DFT results

compound, space group, case, method, remark, result
cubic diindium trioxide, -, "Re dopant on an In site (Re_In), indium site having 6 oxygen neighbours, mean distance 2.19 Å, excess of spin-up over spin-down worth 0 μB at charge +4 and 1 μB at charge +3", r²SCAN, "such barriers missed their lab check, and real ones can be far lower", "Marcus electron-capture barrier, q = +4 0.26 eV"
anatase titanium(IV) oxide, I4₁/amd, "Cr dopant on a Ti site (Cr_Ti), total magnetization (μB): 1 for q = +3, 2 for q = +2", DD-r2SCAN, "the same atoms are lower as another defect; the spin is unsure; the carrier changes its orbital on the way; such barriers missed their lab check, and real ones can be far lower", "Marcus electron-capture barrier, q = +3 1.12 eV"
diamond-cubic germanium, Fd3̄m, "P–vacancy defect pair (P_Ge–v_Ge), total magnetization (μB): 0 for q = -1, 1 for q = -2", DD-r2SCAN, "the spin is unsure; depends on the cell's size; such barriers missed their lab check, and real ones can be far lower", "Marcus electron-capture barrier, q = -1 0.64 eV"
tetragonal strontium titanium trioxide, I4/mcm, "Rh dopant on a Ti site (Rh_Ti), total magnetization (μB): 2 for q = +1, 1 for q = 0", HISS, "depends on the cell's size; may include a distortion of the host itself; such barriers missed their lab check, and real ones can be far lower", "Marcus electron-capture barrier, q = +1 1.01 eV; non-radiative hole-capture barrier by Marcus theory, starting from charge state 0 0.01 eV"
alpha-quartz SiO2, P3221, "interstitial F, net spin 1 μB at charge 0 and 0 μB at charge -1", HISS, "the carrier changes its orbital on the way; such barriers missed their lab check, and real ones can be far lower", "Marcus electron-capture barrier, q = 0 1.92 eV; non-radiative hole-capture barrier by Marcus theory, starting from charge state -1 0.03 eV"
baddeleyite-type hafnium(IV) oxide, -, "W–H defect pair (W_Hf–Hᵢ), net magnetization 2 μB (q = +1), 1 μB (q = 0), metastable geometry for q = +1", r²SCAN, "the spin is unsure; a lower electronic state was found; the carrier changes its orbital on the way; one vibration describes it poorly; the host also self-traps holes; from an extrapolated curve; such barriers missed their lab check, and real ones can be far lower", "non-radiative hole-capture barrier by Marcus theory, starting from charge state 0 0.01 eV"
wurtzite aluminium nitride, -, "Si–vacancy defect pair (Si_Al–v_N), total magnetization (μB): 0 for q = +2, 1 for q = +1", HISS, "the pair isn't bound at some charges; such barriers missed their lab check, and real ones can be far lower", "Marcus electron-capture barrier, q = +2 0.92 eV; non-radiative hole-capture barrier by Marcus theory, starting from charge state +1 1.84 eV"
ZB gallium monoarsenide, -, "Zr dopant on a Ga site (Zr_Ga), total magnetization (μB): 0 for q = +1, 1 for q = 0", r²SCAN, "such barriers missed their lab check, and real ones can be far lower", "Marcus electron-capture barrier, q = +1 0.00 eV; classical hole-capture energy barrier from the crossing of the configuration-coordinate curves, initial charge 0 2.21 eV; non-radiative hole-capture barrier by Marcus theory, starting from charge state 0 2.10 eV"